Calculated properties

Within r2SCAN+rVV10, Ir(Ta) in tantalum tetratelluride (C2/c) (substitution level 1/6) (remark: doubtful: it includes the strain energy of another functional's geometry) is found to have a substitutional energy of 2.83 eV.
Within r2SCAN, Ge(Si) in strontium disilicide (P4₃32) (substitution level 1/16) is found to have a substitutional energy of -0.12 eV.
Ir(V) in magnesium orthovanadate (Cmce) (substitution level 1/4) was studied in PBEsol, where its substitutional energy equals 8.76 eV.
Within vdW-DF2, Cl substituting for S in Pt2SSe (P-4m2) (1 in 8) (remark: doubtful: it includes the strain energy of another functional's geometry) is found to have a substitutional energy of 0.75 eV.
Within HSE06+D3(BJ), I(Te) (site 2 of 5) in ordered PtS₀.₇₅Te₁.₂₅ (P3m1) (substitution level 1/20) (remark: doubtful: it relaxed to a cell whose proportions differ from the given one's by over 8%) is found to have a substitutional energy of 0.88 eV.
Within AM05, P substituting for O (site 3 of 4) in Ba2ZnO3 (C2/c) (1 in 12) (remark: doubtful: it includes the strain energy of another functional's geometry) is found to have a substitutional energy of 5.45 eV.
Within SevenNet-l3i5 (machine-learned potential), Ga(Ge) (site 2 of 2) in MgSnGe₂O₆ (R3) (substitution level 1/8) is found to have a substitutional energy of -0.31 eV.
Within r2SCAN+SOC, Ge substituting for Si (next to 7 Hf, 1 Ni and 1 Si) in Hf3NiSi3 (C2/m) (1 in 18) (remark: doubtful: it includes the strain energy of another functional's geometry) is found to have a substitutional energy of 0.39 eV.
N substituting for O (next to 2 Sb and 1 Sc) in ScSbO4 (C2/c) (1 in 16) was studied in r2SCAN, where its substitutional energy equals 4.81 eV.
Cd(Zn) in MnZnTi₂O₆ (R3) (substitution level 1/4) was studied in PBEsol, where its substitutional energy equals 0.82 eV.
Within r2SCAN+rVV10, F(O) (site 1 of 3) in calcium selenate (Cmce) (substitution level 1/16) is found to have a substitutional energy of -0.51 eV.
Pd(Ga) in Ga₂Se₂Te (I4₁md) (substitution level 1/12) was studied in PET-OMat-S (machine-learned potential), where its substitutional energy equals 1.98 eV.
Within mBEEF, Ge(O) (site 4 of 5) in indium vanadate-I (substitution level 1/16) (remark: doubtful: it includes the strain energy of another functional's geometry) is found to have a substitutional energy of 4.37 eV.
Ti(Sc) (next to 2 As and 3 S) in Sc₈As₄S₃ (C2/m) (substitution level 1/16) was studied in r2SCAN, where its substitutional energy equals 1.46 eV.
Li(Cu) in YScAgCu (P4mm) (substitution level 1/8) was studied in PBEsol, where its substitutional energy equals 0.76 eV.
Ga(Sn) (site 2 of 3) in Ca₂AgZn₃Sn₄ (C222) (substitution level 1/12) was studied in HSE06 (remark: doubtful: it includes the strain energy of another functional's geometry), where its substitutional energy equals -0.18 eV.
Si(Sn) (next to 4 Ge) in ordered Sn₀.₅Ge₀.₅ (R3̄m) (substitution level 1/16) was studied in PET-MAD-S 1.6 (machine-learned potential), where its substitutional energy equals 0.29 eV.
Al(Co) in hcp cobalt (P6₃/mmc) (substitution level 1/36) was studied in r2SCAN, where its substitutional energy equals -0.50 eV.
Within r2SCAN, P(As) in Pt₅NiAs (Pmmm) (substitution level 1/4) (remark: doubtful: it includes the strain energy of another functional's geometry) is found to have a substitutional energy of -0.99 eV.
Within HSE06, Sr(Na) in CsRbNa₂Se₂ (P4mm) (substitution level 1/8) (remark: doubtful: it includes the strain energy of another functional's geometry) is found to have a substitutional energy of 0.50 eV.
Within mBEEF, Zn(Pd) in PdAl₅ (I4/mcm) (substitution level 1/8) (remark: doubtful: it includes the strain energy of another functional's geometry) is found to have a substitutional energy of 2.91 eV.
Within LDA, W substituting for Sn (next to 6 Te) in ZrSnS2Te2 (P3m1) (1 in 8) (remark: doubtful: it includes the strain energy of another functional's geometry) is found to have a substitutional energy of 0.72 eV.
Nb(Ta) (site 1 of 3) in TiTaC₂ (P4mm) (substitution level 1/12) was studied in HSE06, where its substitutional energy equals 0.17 eV.
Ge(C) in Si₅C (Cmc2₁) (substitution level 1/6) was studied in SevenNet-0 (machine-learned potential), where its substitutional energy equals -0.34 eV.
Li(Ag) in LaAg₄Zn (F4̄3m) (substitution level 1/16) was studied in r2SCAN, where its substitutional energy equals -0.34 eV.
Within LDA, Sb(As) in CeNiAs (P6̄m2) (substitution level 1/8) (remark: doubtful) is found to have a substitutional energy of 1.01 eV.
Within PBEsol, Co(Rh) (site 2 of 2) in NbRh (Pmma) (substitution level 1/12) is found to have a substitutional energy of 0.85 eV.
Within r2SCAN, Tl(In) (site 1 of 2) in In₃GaAl₂Sb₆ (P2) (substitution level 1/6) is found to have a substitutional energy of 0.73 eV.
W(Ti) in TiVRu (I4mm) (substitution level 1/9) was studied in PET-OMAD-S (machine-learned potential), where its substitutional energy equals 0.84 eV.
W(Ir) in L12 TiIr₃ (Pm3̄m) (substitution level 1/24) was studied in BLYP (remark: doubtful: it includes the strain energy of another functional's geometry), where its substitutional energy equals 0.74 eV.
Ta substituting for Hf in HfRhPtAl (I-4m2) (1 in 8) was studied in r2SCAN+SOC (remark: doubtful: it includes the strain energy of another functional's geometry), where its substitutional energy equals 1.32 eV.
Within r2SCAN+D4, P(Te) (site 1 of 7) in ordered CdSe₀.₁₂₅Te₀.₈₇₅ (P3m1) (substitution level 1/21) is found to have a substitutional energy of 1.73 eV.